Simulation summary

Cs2LiPuI6 in C2/m, #12 by r2SCAN+rVV10 => cV(298 K) 0.192 J/g·K
warwickite MgScO(BO3) by r2SCAN => cV(298 K) 0.794 J/g·K